First-principles data

Crystal, Space group, Method, Result
monoclinic BaCoO7P2, P21/c, r²SCAN+U, valence-band hole effective mass at an angle of 10° to the reciprocal axis a* 11 m_0; m_h* (∥ b) 24 m_0; valence-band hole effective mass at an angle of 10° to c 26 m_0
tetragonal I5InSn2, I4/mcm, r²SCAN+rVV10, in-plane (ab) hole effective mass 0.68 m_0; c-axis hole effective mass 0.81 m_0
monoclinic CdCl6Sn2, C2/m, r²SCAN+rVV10, m_h* (∥ b) 1.9 m_0; hole effective mass m_h* at 18° to the [10−1] axis 2.0 m_0; hole effective mass m_h* at 3° to the [101] axis 6.1 m_0
SrCr2O4, Pmmn, r²SCAN+U, hole mass along the a-axis 2.4 m_0; m_h* (∥ b) 13 m_0; c-axis hole effective mass 25 m_0
Ba2Pu3O8, C2/m, r2SCAN, m_h* (∥ b) 1.2 m_0; valence-band hole effective mass at an angle of 3° to c 13 m_0
CsAgHfS3, P21/m, r²SCAN+rVV10, m_h* (∥ b) 0.47 m_0; m_h* along [101] 1.3 m_0
ThI2Cl2, C2/m, r²SCAN+rVV10, m_h* (∥ b) 1.1 m_0; hole effective mass m_h* at 25° to the [10−1] axis 3.3 m_0; hole effective mass m_h* at 4° to the [101] axis 7.4 m_0
triclinic C22H18O8, P-1, r²SCAN+rVV10, hole eff. mass (14° from a) 2.3 m_0; hole mass m_h at 7° off the b-axis 3.1 m_0
monoclinic Ag3Mg2O16P5, P2/c, r2SCAN, hole mass along the a-axis 3.7 m_0
tetragonal AgCu2F8Na, I-4, r2SCAN, in-plane (ab) hole effective mass 1.6 m_0
monoclinic O5PRu, C2/c, r2SCAN, valence-band hole effective mass at an angle of 3° to c 0.43 m_0; valence-band hole effective mass at an angle of 3° to the reciprocal axis a* 6.2 m_0; m_h* (∥ b) 8.9 m_0
Sr2FeWO6, P21/c, r²SCAN+U, m_h* (∥ b) 2.0 m_0
hexagonal La3LiS7Sn, P63, r2SCAN, in-plane (ab) hole effective mass 1.9 m_0; c-axis hole effective mass 0.48 m_0
trigonal AsCrO6Ti, P-31c, r²SCAN+U, in-plane (ab) hole effective mass 9.6 m_0; c-axis hole effective mass 3.1 m_0
monoclinic Br2F2FeTl2, C2/m, r²SCAN+U+rVV10, m_h* (∥ b) 4.3 m_0
triclinic AgO7S2, P-1, r2SCAN, hole effective mass m_h* at 20° to the [10−1] axis 1.2 m_0; hole effective mass m_h* at 15° to the [1−11] axis 2.4 m_0
LiNbSiO5, C2/c, r2SCAN, valence-band hole effective mass at an angle of 3° to the reciprocal axis a* 1.9 m_0; valence-band hole effective mass at an angle of 3° to c 4.1 m_0; m_h* (∥ b) 6.6 m_0
orthorhombic O6Pb3Ti, Cmc21, r2SCAN, hole mass along the a-axis 0.84 m_0; m_h* (∥ b) 3.6 m_0; c-axis hole effective mass 4.1 m_0
rhombohedral ClNbSe, R3m, r²SCAN+rVV10, in-plane (ab) hole effective mass 1.2 m_0; c-axis hole effective mass 1.1 m_0
orthorhombic CaO4SiZn, Cmcm, r2SCAN, hole mass along the a-axis 2.2 m_0; c-axis hole effective mass 3.1 m_0; m_h* (∥ b) 42 m_0
olivine-type Mg2Se4Si, -, r2SCAN, m_h* (∥ b) 0.67 m_0; hole mass along the a-axis 0.87 m_0; c-axis hole effective mass 1.7 m_0
triclinic As2O7Si2, P-1, r²SCAN+rVV10, hole eff. mass (4° from a) 3.3 m_0; hole effective mass m_h* at 14° from the b* axis 15 m_0; hole effective mass at 15° from the normal to the ab plane 29 m_0
rhombohedral Br2CLu2, R-3m, r²SCAN+rVV10, in-plane (ab) hole effective mass 1.1 m_0; c-axis hole effective mass 17 m_0
CaMgSi2P4, I-4, r2SCAN, in-plane (ab) hole effective mass 1.0 m_0; c-axis hole effective mass 0.33 m_0